Relaxed structures from a DFT study of a Ge vacancy near the interface of SiO2 on Si0.5Ge0.5(001) strained to Si

They can include metastable forms and reference structures, such as a clean host or a free molecule. Learned potentials proposed many of the starting structures, and made any amorphous part.

A periodic cell (Ge87H12O138Si178), relaxed in HSE06:
415
Lattice="10.8886 10.8886 0 -10.8886 10.8886 0 0.5626 0.159 30.5215" pbc="T T T"
O 2.873 8.157 0.116
O -8.016 8.171 0.186
O -2.514 2.669 0.271
O -2.518 13.561 0.29
Si 1.702 7.078 0.549
Si 3.939 9.312 0.617
Si -6.458 15.018 0.591
Si 4.417 15.031 0.649
Si 1.71 17.97 0.619
Si -1.767 9.116 0.714
Si -6.94 9.331 0.666
Si -9.553 12.143 0.735
Si 1.315 12.086 0.727
Si -1.446 3.787 0.846
Si -3.382 7.341 0.792
Si -3.606 12.426 0.786
Si 7.293 12.421 0.779
Si -3.376 18.222 0.8
Si -1.74 19.999 0.784
Si -1.451 14.666 0.891
Si 2.836 5.375 1.791
Ge 0.116 8.248 1.884
Ge 5.614 8.227 1.943
Si 2.825 16.283 1.894
Si -2.549 5.493 2.031
Ge -5.255 8.223 1.98
Si 2.813 10.836 2.02
Si -8.077 10.887 2.043
Ge 0.139 19.109 1.993
Si -2.599 10.811 2.127
Ge -5.181 13.674 2.058
Ge 5.728 13.662 2.074
Si -2.591 16.373 2.06
Ge 0.114 2.669 2.19
Si 8.286 10.831 2.156
Ge 0.111 13.489 2.199
Ge 4.172 6.744 3.267
Ge -6.673 6.763 3.338
Si 1.574 4.141 3.357
Ge -1.11 6.812 3.416
Si 1.461 9.495 3.395
Ge -6.675 12.3 3.401
Ge 4.208 12.25 3.373
Si 1.546 14.952 3.398
Si -3.851 4.157 3.485
Si -9.396 9.548 3.45
Si -3.976 9.546 3.511
Si 6.868 9.542 3.49
Si -3.909 15.03 3.508
Ge -1.175 17.675 3.463
Ge -1.269 12.126 3.595
Ge 9.638 12.186 3.579
Si 2.576 7.873 4.692
Si 2.865 2.82 4.804
Ge -5.311 5.431 4.847
Ge 5.5 5.447 4.84
Ge 0.576 5.777 4.831
Si -8.012 8.173 4.767
Si -2.523 8.176 4.811
Si 2.887 13.635 4.807
Si -2.596 19.078 4.811
Si -2.479 2.854 4.881
Ge 0.164 10.749 4.933
Ge 5.46 10.814 4.885
Ge -5.344 10.896 4.878
Si -2.586 13.637 4.876
Ge 0.184 16.266 4.857
Ge 0.152 21.709 4.939
Si -1.021 4.271 6.213
Ge -3.88 6.816 6.229
Si 3.983 9.329 6.18
Si -6.725 9.516 6.223
Ge 1.552 12.23 6.228
Ge -9.338 12.29 6.233
Ge 6.97 12.281 6.229
Si 4.202 14.967 6.236
Ge -3.94 17.703 6.226
Ge 1.573 17.687 6.225
Si 4.001 4.271 6.271
Si -1.09 9.299 6.314
Ge -3.932 12.268 6.28
Si -1.228 14.945 6.255
Si -1.283 20.384 6.271
Si -2.517 5.423 7.618
Ge -5.3 8.207 7.624
Ge 5.518 8.193 7.622
Si -2.516 10.778 7.643
Si 2.83 10.787 7.625
Si -8.043 10.862 7.628
Si 8.282 10.87 7.643
Ge 5.592 13.648 7.648
Ge -5.397 13.738 7.634
Si -2.594 16.29 7.614
Si 2.882 16.3 7.65
Ge 0.14 19.053 7.629
Ge 0.167 2.794 7.657
Si 2.547 5.702 7.701
Ge 0.485 7.804 7.659
Ge 0.156 13.608 7.654
Si -3.868 4.085 9.023
Si -3.92 9.532 9.045
Si 6.918 9.541 9.024
Ge 4.184 12.215 8.989
Ge -6.719 12.27 9.016
Ge 9.626 12.269 9.043
Si -3.927 14.981 9.037
Si 1.548 14.95 9.038
Ge -1.249 17.655 9.022
Si 1.51 20.413 9.025
Si 1.52 4.112 9.093
Ge -1.198 6.765 9.071
Ge 4.147 6.83 9.088
Si 1.531 9.457 9.058
Ge -1.251 12.218 9.064
Ge 4.214 17.699 9.056
Si -2.576 8.173 10.407
Si 8.276 8.169 10.374
Ge -5.321 10.904 10.425
Ge 5.553 10.887 10.448
Si 2.887 13.608 10.424
Ge 0.149 16.268 10.433
Ge 5.632 16.298 10.44
Si 2.849 19.099 10.441
Ge 0.136 21.744 10.441
Si 2.881 2.761 10.458
Ge 0.115 5.359 10.528
Si 2.867 8.232 10.53
Ge 0.136 10.803 10.457
Si -2.604 13.633 10.454
Si 8.299 13.646 10.48
Ge -5.306 16.298 10.457
Si -1.289 9.481 11.828
Si 9.586 9.493 11.779
Si -6.721 9.584 11.827
Ge -9.338 12.243 11.844
Ge 1.567 12.214 11.831
Si 4.233 14.949 11.826
Ge 1.54 17.662 11.836
Si -1.252 4.047 11.926
Si 4.217 4.074 11.871
Ge -3.871 6.797 11.861
Ge 1.537 6.772 11.882
Si 4.183 9.595 11.893
Ge -3.975 12.288 11.88
Ge 6.911 12.287 11.878
Si -1.238 14.955 11.85
Ge -3.9 17.701 11.852
Ge 0.063 8.118 13.234
Ge -5.311 8.244 13.169
Ge 5.584 8.239 13.208
Si -2.662 10.804 13.179
Si 8.226 10.798 13.168
Ge 0.171 13.601 13.22
Si 2.924 16.287 13.227
Ge 0.06 19.015 13.182
Ge 0.172 2.705 13.274
Si -2.559 5.411 13.309
Si 2.917 5.404 13.277
Si -8.023 10.889 13.308
Si 2.864 10.896 13.341
Si -2.554 16.3 13.264
Ge -5.337 13.681 13.375
Ge 5.546 13.684 13.369
Ge -1.274 12.14 14.498
Ge 9.602 12.122 14.513
Si 1.456 20.335 14.535
Ge 4.264 6.852 14.637
Si -3.983 9.531 14.649
Si 1.462 9.45 14.567
Si 1.593 14.944 14.609
Ge 4.264 17.737 14.601
Si 1.589 4.055 14.651
Si 6.919 9.534 14.662
Si -3.871 15.037 14.726
Si 7.003 15.031 14.745
Ge -1.256 17.674 14.733
Ge -1.257 6.779 14.775
Ge -6.729 12.282 14.823
Ge 4.163 12.291 14.834
Si 0.049 10.727 15.868
Si -2.517 13.548 15.944
Si 2.799 19.055 15.947
Si 0.052 21.601 15.865
Si 2.802 8.172 15.981
Si 8.367 13.542 15.958
Ge 0.248 16.267 16.036
Ge 0.244 5.374 16.08
Ge -5.079 5.722 16.114
Ge 5.823 5.712 16.12
Si -2.649 8.236 16.08
Si 8.259 8.233 16.077
Si 3.011 2.989 16.226
Ge -5.272 10.875 16.163
Ge 5.621 10.879 16.169
Si 3.002 13.891 16.212
O 1.082 0.879 16.574
O 1.072 11.77 16.602
Si -0.812 3.602 17.23
Si -0.813 14.51 17.208
Si -6.912 9.595 17.347
Si 4.22 15.498 17.343
Si 4.232 4.601 17.356
Si 1.827 6.572 17.387
Si 3.989 9.6 17.368
Si 9.433 9.75 17.362
Si -1.464 9.752 17.352
Si -3.575 12.056 17.398
Si 7.312 12.053 17.412
Si 1.821 17.465 17.361
Si 0.8 1.999 17.711
O 2.291 2.648 17.713
Si 0.791 12.909 17.719
O 2.28 13.563 17.701
Ge -3.958 7.184 17.783
Ge 6.951 7.177 17.78
O 3.069 5.634 17.9
O -2.475 10.938 17.894
O 8.415 10.933 17.896
O 3.057 16.529 17.892
H -7.83 10.555 18.017
H 3.081 10.562 18.051
H -1.246 14.938 18.548
H -1.245 4.001 18.581
O -5.869 14.866 18.636
O 5.012 14.858 18.612
O 1.1 7.199 18.699
O -0.899 8.949 18.666
O -4.079 12.91 18.692
O 6.804 12.902 18.71
O 1.091 18.095 18.669
O -0.907 19.841 18.686
Si -5.568 8.553 18.898
Si 5.349 8.553 18.9
O 0.322 1.216 19.041
O 0.317 12.15 19.063
O -3.348 4.476 19.409
Si -0.256 7.667 19.428
Si -4.561 14.292 19.377
Si 6.316 14.294 19.371
O -3.337 15.363 19.425
Si -0.248 18.559 19.432
O -1.296 6.414 19.463
O -1.284 17.303 19.483
Si -2.874 6.022 19.652
O -4.973 9.849 19.732
O 5.946 9.848 19.734
Si -2.864 16.911 19.661
O -6.144 7.533 20.052
O 4.779 7.53 20.055
Si 0.053 1.247 20.629
Si 0.036 12.148 20.648
O 0.159 8.151 20.912
O -5.028 13.977 20.874
O 5.84 14.007 20.871
O 0.193 19.042 20.909
O -1.551 12.087 21.015
O 9.358 12.076 21.009
O 0.691 2.618 21.159
O -3.132 6.312 21.241
Si -5.25 10.408 21.231
Si 5.663 10.41 21.231
O -10.158 10.791 21.238
O 0.702 10.788 21.238
O 0.675 13.503 21.214
O -3.132 17.209 21.246
O -6.243 11.675 21.298
O 4.675 11.681 21.292
O -7.614 13.87 21.515
O 3.264 13.852 21.538
Si -6.314 7.671 21.661
Si 4.589 7.677 21.661
Si -6.163 13.23 21.736
Si 4.728 13.235 21.741
O -3.845 10.895 21.831
O 7.07 10.883 21.837
O 1.608 4.979 21.901
Si 0.045 9.447 21.869
Si 0.081 20.336 21.871
O 3.066 7.276 22.008
O 1.606 15.857 21.951
O 3.057 18.153 22.027
Si 1.798 3.361 22.059
O -5.945 9.2 22.066
O 4.954 9.208 22.062
O -1.534 9.716 22.116
O 9.39 9.714 22.125
Si -2.293 11.143 22.114
Si 8.622 11.136 22.116
Si 1.796 14.238 22.102
O -5.342 6.683 22.477
O 5.553 6.694 22.494
Si -3.85 6.111 22.683
Si -3.846 17.002 22.69
Si 2.343 6.084 22.824
Si 2.346 16.969 22.862
O -3.89 15.444 23.146
O -3.888 4.557 23.152
O 0.778 9.167 23.27
O -5.662 13.415 23.264
O 5.237 13.416 23.267
O 0.827 20.06 23.266
O 1.529 2.835 23.558
O 3.478 5.253 23.62
O -2.157 11.827 23.561
O 8.756 11.831 23.558
O 1.546 13.709 23.603
O 3.488 16.146 23.656
O 1.348 6.705 23.924
O -3.145 6.963 23.865
O -3.132 17.844 23.874
O 1.358 17.601 23.964
Si -4.673 14.387 24.1
Si 6.224 14.384 24.108
H 1.97 3.248 24.305
H 1.982 14.129 24.348
Si 0.677 8.074 24.449
Si 0.694 18.986 24.46
O -0.848 7.751 24.783
O -0.845 18.698 24.761
O -3.671 13.45 24.947
O 7.232 13.444 24.943
Si -2.784 12.1 25.013
Si 8.112 12.089 25.005
Si 3.928 5.117 25.152
Si -2.287 7.219 25.211
O -5.548 15.241 25.16
O 5.354 15.228 25.18
Si 3.948 16.006 25.185
Si -2.263 18.125 25.208
O 7.206 10.802 25.436
O -3.679 10.815 25.471
O 2.752 4.21 25.813
O 4.062 6.569 25.826
O 1.39 8.641 25.761
O 1.389 19.555 25.783
O 2.769 15.116 25.858
O 4.095 17.458 25.856
O -2.151 5.814 26.019
O 9.343 12.322 26.023
O -1.54 12.353 26.011
O -2.073 16.728 26.015
O -2.923 8.364 26.171
O 7.968 8.364 26.175
O -5.433 8.838 26.247
O 5.456 8.826 26.222
Si -3.986 9.555 26.45
Si 6.897 9.554 26.429
H -8.032 10.622 26.419
H 2.844 10.616 26.381
O 0.795 2.654 26.667
O 0.804 13.566 26.669
Si -6.319 7.665 26.947
Si 4.558 7.657 26.916
Si 2.159 9.442 26.932
Si -8.723 9.448 26.963
Si -0.704 2.222 27.143
Si 2.066 3.542 27.113
Si -0.696 13.133 27.135
Si 2.07 14.444 27.148
O -1.492 3.607 27.477
Si -1.888 5.184 27.486
O 3.263 8.399 27.544
O -1.475 14.517 27.484
Si -1.854 16.097 27.488
O -7.626 8.394 27.567
O -7.707 13.502 27.816
O 6.932 10.177 27.931
O 3.169 13.502 27.857
O -5.526 15.028 27.898
O 5.325 15.058 27.942
O 5.42 6.823 28.015
O 1.095 9.943 28.047
O -3.945 10.152 27.962
O 1.645 4.73 28.107
O -5.453 6.846 28.055
O 1.111 20.835 28.089
O -0.664 6.024 28.164
O -5.461 12.324 28.242
O 1.646 15.619 28.157
O -0.646 16.925 28.21
O -3.249 5.358 28.336
O 5.435 12.365 28.28
O -3.237 16.279 28.294
O -0.515 12.079 28.357
O 10.367 12.064 28.373
Si -6.257 13.704 28.494
Si 4.612 13.726 28.543
Si -4.818 16.334 28.571
Si 6.059 16.346 28.618
Si 0.605 5.524 29.045
Si -4.699 11.116 29.019
Si 6.191 11.127 29.01
Si 0.138 10.766 29.058
Si 11.042 10.772 29.098
Si 0.614 16.418 29.101
O 1.44 6.717 29.742
O -0.994 9.77 29.663
O 9.938 9.761 29.733
O 5.115 10.229 29.823
O 1.455 17.603 29.809
H -3.124 7.217 29.895
O -5.765 10.229 29.858
H -3.085 18.123 29.891
O -3.625 11.816 29.992
O 7.277 11.788 29.998
O 0.013 4.498 30.129
O -6.409 14.009 30.075
O 4.444 14.038 30.124
O 0.013 15.402 30.189
O -5.064 16.247 30.175
O 5.801 16.263 30.223
H 2.511 2.302 30.273
H 2.504 13.14 30.279
O 0.96 11.215 30.37
O -9.915 11.261 30.396

A periodic cell (Ge87H12O138Si178, charge -1, net moment 1 μB), relaxed in HSE06:
415
Lattice="10.8886 10.8886 0 -10.8886 10.8886 0 0.5626 0.159 30.5215" pbc="T T T"
O 2.867 8.164 0.124
O -8.008 8.161 0.188
O -2.522 2.669 0.262
O -2.515 13.557 0.297
Si 1.705 7.08 0.581
Si 3.939 9.319 0.619
Si -6.474 15.04 0.622
Si 4.42 15.031 0.649
Si 1.713 17.966 0.626
Si -6.931 9.318 0.677
Si -9.552 12.113 0.726
Si 1.323 12.121 0.718
Si -1.444 3.773 0.849
Si -3.351 7.329 0.821
Si -1.732 9.102 0.761
Si -3.602 12.421 0.799
Si 7.292 12.421 0.782
Si -3.376 18.226 0.796
Si -1.739 19.994 0.777
Si -1.454 14.667 0.901
Si 2.822 5.39 1.846
Ge 5.613 8.224 1.94
Si 2.827 16.28 1.898
Ge -5.238 8.213 1.986
Ge 0.143 8.225 1.958
Si -8.07 10.875 2.048
Si 2.82 10.868 2.002
Ge 0.14 19.109 1.991
Si -2.516 5.486 2.059
Si -2.591 10.808 2.142
Si 8.29 10.824 2.148
Ge -5.185 13.673 2.061
Ge 5.731 13.671 2.072
Si -2.597 16.376 2.059
Ge 0.12 2.639 2.171
Ge 0.107 13.492 2.21
Ge -6.666 6.759 3.341
Ge 4.161 6.793 3.3
Si 1.519 4.13 3.375
Si 1.518 9.519 3.412
Ge -6.673 12.293 3.408
Ge 4.218 12.263 3.371
Si 1.546 14.954 3.404
Si -3.844 4.15 3.488
Ge -1.054 6.743 3.484
Si -9.395 9.543 3.454
Si -3.959 9.531 3.525
Si 6.868 9.547 3.482
Si -3.915 15.036 3.51
Ge -1.18 17.678 3.462
Ge -1.266 12.128 3.61
Ge 9.635 12.177 3.571
Si 2.85 2.816 4.791
Ge -5.301 5.43 4.849
Ge 5.492 5.458 4.834
Si 2.662 7.984 4.773
Si -8.008 8.169 4.768
Si -2.497 8.151 4.813
Si 2.892 13.64 4.809
Si -2.602 19.081 4.81
Si -2.508 2.815 4.886
Ge 0.182 10.753 4.931
Ge -5.336 10.889 4.878
Ge 5.493 10.85 4.885
Si -2.589 13.643 4.878
Ge 0.181 16.271 4.858
Ge 0.15 21.706 4.939
Ge 0.573 5.671 4.987
Si -1.082 4.198 6.186
Ge -3.87 6.81 6.236
Si 4.044 9.408 6.164
Si -6.723 9.514 6.224
Ge 1.557 12.238 6.234
Ge -9.343 12.29 6.235
Ge 6.973 12.277 6.228
Si 4.208 14.97 6.238
Ge -3.948 17.707 6.226
Ge 1.573 17.687 6.227
Si 3.98 4.283 6.252
Si -1.071 9.294 6.308
Ge -3.934 12.27 6.282
Si -1.231 14.951 6.257
Si -1.286 20.383 6.27
Si -2.517 5.399 7.613
Si 2.48 5.731 7.627
Ge 0.524 7.806 7.639
Ge -5.295 8.204 7.622
Ge 5.516 8.208 7.619
Si -2.506 10.776 7.632
Si 2.849 10.808 7.629
Si -8.046 10.861 7.625
Si 8.278 10.864 7.647
Ge -5.411 13.749 7.616
Ge 5.599 13.651 7.648
Si -2.599 16.296 7.613
Ge 0.139 19.054 7.629
Ge 0.137 2.777 7.653
Ge 0.156 13.615 7.654
Si 2.884 16.301 7.651
Si -3.871 4.09 9.03
Ge -1.186 6.766 9.038
Ge 4.108 6.83 9.042
Si -3.915 9.535 9.038
Si 1.535 9.471 9.048
Si 6.919 9.536 9.028
Ge 4.187 12.232 8.996
Ge -6.721 12.276 9.006
Si -3.939 14.984 9.029
Si 1.548 14.955 9.04
Ge -1.252 17.658 9.023
Si 1.509 20.413 9.025
Si 1.503 4.124 9.055
Ge -1.254 12.223 9.059
Ge 9.624 12.254 9.051
Ge 4.216 17.701 9.057
Si 2.867 2.775 10.43
Ge 5.559 5.425 10.427
Si -2.567 8.166 10.387
Si 8.276 8.171 10.379
Ge 0.14 10.812 10.448
Ge -5.321 10.908 10.414
Ge 5.553 10.89 10.447
Si -2.611 13.639 10.446
Si 2.888 13.618 10.431
Ge 0.147 16.272 10.433
Ge 5.629 16.298 10.445
Si 2.849 19.1 10.44
Ge 0.133 21.736 10.448
Ge 0.111 5.361 10.511
Si 2.867 8.237 10.515
Si 8.297 13.642 10.48
Si -1.288 9.482 11.813
Si 9.587 9.488 11.787
Si -6.72 9.589 11.821
Ge 1.565 12.22 11.83
Ge -9.338 12.251 11.83
Si -1.243 14.957 11.845
Si 4.229 14.957 11.835
Ge -3.913 17.699 11.838
Ge 1.539 17.665 11.836
Si -1.252 4.051 11.917
Si 4.209 4.081 11.851
Ge -3.867 6.803 11.852
Ge 1.535 6.774 11.865
Si 4.179 9.596 11.886
Ge -3.977 12.29 11.872
Ge 6.91 12.287 11.879
Ge 0.064 8.12 13.222
Ge -5.309 8.247 13.161
Ge 5.582 8.242 13.202
Si -2.661 10.803 13.168
Si 8.225 10.799 13.17
Ge 0.169 13.606 13.217
Si 2.921 16.292 13.233
Ge 0.06 19.014 13.187
Ge 0.171 2.709 13.265
Si -2.559 5.413 13.302
Si 2.912 5.408 13.265
Si -8.024 10.896 13.298
Si 2.862 10.897 13.336
Si -2.563 16.302 13.254
Ge -5.345 13.686 13.358
Ge 5.545 13.684 13.369
Ge -1.275 12.139 14.491
Ge 9.604 12.126 14.509
Si 1.457 20.341 14.531
Si 1.588 4.058 14.643
Ge 4.26 6.854 14.629
Si -3.983 9.534 14.643
Si 1.46 9.451 14.56
Si 1.588 14.947 14.611
Ge 4.264 17.745 14.599
Si 6.915 9.534 14.66
Si -3.877 15.036 14.716
Si 7.003 15.034 14.74
Ge -1.263 17.672 14.729
Ge -1.257 6.782 14.765
Ge -6.731 12.287 14.815
Ge 4.159 12.292 14.833
Si 0.047 10.726 15.862
Si -2.522 13.548 15.935
Si 2.799 19.061 15.945
Si 0.051 21.604 15.862
Si 2.8 8.173 15.976
Si 8.365 13.545 15.954
Ge 0.241 16.269 16.037
Ge 0.243 5.377 16.072
Ge -5.081 5.723 16.11
Ge 5.819 5.712 16.112
Si -2.65 8.237 16.074
Si 8.254 8.233 16.074
Si 3.008 2.993 16.219
Ge -5.273 10.879 16.155
Ge 5.617 10.88 16.168
Si 2.997 13.891 16.21
O 1.08 0.874 16.585
O 1.07 11.767 16.602
Si -0.814 3.607 17.224
Si -0.819 14.508 17.203
Si 4.229 4.602 17.349
Si -6.91 9.599 17.345
Si -1.467 9.753 17.346
Si 4.217 15.5 17.339
Si 1.825 6.573 17.38
Si 3.987 9.6 17.367
Si 9.429 9.75 17.355
Si -3.577 12.058 17.392
Si 7.311 12.055 17.407
Si 1.818 17.468 17.356
Si 0.797 2.004 17.71
O 2.289 2.653 17.709
Si 0.786 12.908 17.715
O 2.275 13.564 17.701
Ge -3.958 7.184 17.779
Ge 6.946 7.175 17.776
O 3.067 5.636 17.899
O -2.477 10.94 17.891
O 8.414 10.936 17.894
O 3.054 16.532 17.89
H -7.824 10.559 18.023
H 3.08 10.558 18.056
H -1.254 14.929 18.546
H -1.245 4.007 18.575
O -5.873 14.867 18.631
O 5.008 14.862 18.611
O 1.097 7.198 18.695
O -0.902 8.951 18.664
O -4.081 12.91 18.69
O 6.802 12.904 18.707
O 1.089 18.097 18.668
O -0.91 19.842 18.681
Si -5.565 8.554 18.894
Si 5.347 8.55 18.898
O 0.322 1.231 19.048
O 0.314 12.15 19.061
O -3.351 4.478 19.411
Si -0.258 7.669 19.423
Si -4.565 14.292 19.372
Si 6.313 14.296 19.366
O -3.341 15.362 19.426
Si -0.252 18.559 19.425
O -1.299 6.416 19.465
O -1.288 17.303 19.479
Si -2.878 6.025 19.652
O -4.969 9.848 19.734
O 5.949 9.843 19.736
Si -2.868 16.911 19.658
O -6.139 7.534 20.052
O 4.777 7.53 20.058
Si 0.05 1.252 20.633
Si 0.034 12.146 20.644
O 0.159 8.152 20.908
O -5.033 13.978 20.87
O 5.837 14.006 20.867
O 0.185 19.041 20.905
O -1.553 12.085 21.015
O 9.354 12.08 21.012
O 0.688 2.617 21.178
O -3.133 6.311 21.244
Si -5.249 10.407 21.231
Si 5.662 10.408 21.229
O -10.165 10.79 21.237
O 0.7 10.787 21.237
O 0.672 13.501 21.214
O -3.131 17.207 21.246
O -6.243 11.674 21.297
O 4.672 11.678 21.287
O 3.261 13.844 21.537
O -7.617 13.866 21.522
Si -6.312 7.672 21.66
Si 4.591 7.677 21.663
Si -6.163 13.229 21.736
Si 4.727 13.231 21.737
O -3.846 10.895 21.835
O 7.066 10.889 21.84
O 1.61 4.978 21.912
Si 0.044 9.445 21.866
O 1.61 15.854 21.938
Si 0.072 20.335 21.866
O 3.068 7.274 22.014
O 3.059 18.152 22.024
Si 1.798 3.359 22.073
O -5.946 9.201 22.066
O 4.954 9.208 22.064
O -1.535 9.714 22.114
O 9.382 9.714 22.121
Si -2.293 11.141 22.115
Si 8.618 11.139 22.117
Si 1.794 14.235 22.099
O -5.341 6.686 22.481
O 5.556 6.696 22.497
Si -3.849 6.111 22.687
Si -3.843 17.001 22.69
Si 2.346 6.084 22.833
Si 2.345 16.965 22.854
O -3.891 15.443 23.146
O -3.893 4.557 23.155
O 0.777 9.165 23.267
O -5.658 13.412 23.263
O 5.237 13.41 23.263
O 0.815 20.055 23.261
O 1.535 2.836 23.573
O 3.482 5.255 23.628
O -2.152 11.825 23.562
O 8.758 11.831 23.56
O 1.541 13.715 23.601
O 3.483 16.143 23.653
O 1.349 6.708 23.929
O -3.143 6.96 23.87
O 1.346 17.593 23.947
O -3.125 17.837 23.876
Si -4.671 14.384 24.102
Si 6.22 14.381 24.108
H 1.972 3.252 24.321
H 1.974 14.137 24.347
Si 0.678 8.078 24.452
Si 0.692 18.978 24.453
O -0.848 7.758 24.785
O -0.843 18.69 24.773
O -3.666 13.448 24.945
O 7.229 13.441 24.942
Si -2.781 12.097 25.014
Si 8.114 12.089 25.009
Si 3.932 5.115 25.162
Si -2.285 7.222 25.217
O -5.546 15.234 25.164
O 5.343 15.219 25.177
Si 3.939 16.003 25.185
Si -2.264 18.118 25.216
O 7.211 10.8 25.437
O -3.679 10.814 25.466
O 2.752 4.213 25.82
O 4.073 6.568 25.832
O 1.395 8.649 25.759
O 1.409 19.543 25.763
O 2.755 15.119 25.857
O 4.095 17.456 25.851
O -2.144 5.819 26.026
O 9.346 12.33 26.024
O -1.538 12.35 26.011
O -2.08 16.721 26.026
O -2.924 8.368 26.174
O 7.966 8.361 26.176
O -5.434 8.837 26.242
O 5.456 8.829 26.228
Si 6.9 9.554 26.434
H -8.029 10.617 26.414
H 2.851 10.614 26.394
Si -3.989 9.559 26.452
O 0.796 2.664 26.676
O 0.803 13.557 26.683
Si -6.318 7.663 26.944
Si 4.563 7.657 26.925
Si 2.161 9.44 26.94
Si -8.722 9.442 26.953
Si 2.067 3.552 27.127
Si -0.699 13.122 27.148
Si -0.703 2.226 27.152
Si 2.069 14.441 27.153
O -1.494 3.61 27.481
Si -1.881 5.189 27.496
O 3.261 8.392 27.546
O -1.479 14.508 27.49
Si -1.857 16.089 27.5
O -7.625 8.391 27.563
O -7.708 13.509 27.825
O 3.18 13.503 27.846
O 6.939 10.179 27.931
O -5.528 15.034 27.915
O 5.335 15.058 27.937
O -5.449 6.845 28.047
O 5.429 6.827 28.022
O 1.092 9.938 28.049
O -3.953 10.164 27.958
O 1.652 4.745 28.114
O 1.091 20.821 28.057
O -0.656 6.03 28.17
O 1.647 15.614 28.164
O -0.644 16.918 28.21
O -3.245 5.367 28.339
O -5.468 12.335 28.277
O 5.441 12.364 28.272
O -3.238 16.271 28.309
O -0.527 12.06 28.361
O 10.371 12.06 28.372
Si -6.266 13.716 28.522
Si 4.62 13.726 28.54
Si -4.819 16.337 28.592
Si 6.063 16.348 28.619
Si -4.7 11.118 29.034
Si 6.189 11.125 29.012
Si 0.608 5.529 29.062
Si 0.146 10.758 29.075
Si 11.041 10.757 29.087
Si 0.615 16.414 29.109
O -0.962 9.753 29.703
O 9.934 9.751 29.72
O 1.436 6.717 29.771
O 5.11 10.222 29.808
O 1.458 17.599 29.812
H -3.086 7.215 29.919
O -5.76 10.219 29.865
H -3.075 18.125 29.885
O -3.615 11.807 30.002
O 7.271 11.786 30.001
O 0.006 4.488 30.123
O -6.436 14.041 30.094
O 4.45 14.038 30.118
O 0.009 15.397 30.192
O -5.072 16.259 30.193
O 5.794 16.27 30.219
H 2.518 2.264 30.262
H 2.459 13.209 30.267
O -9.892 11.22 30.374
O 0.986 11.233 30.361
